DFT results

* K4ZnHgCl8 (Pm): vdW-DF-cx formation energy -1.81 eV/atom
* NbN (P-62m): r²SCAN formation energy -1.34 eV/atom [experiment: NbN (phase not stated): formation enthalpy = -59 kcal/mol (298 K)]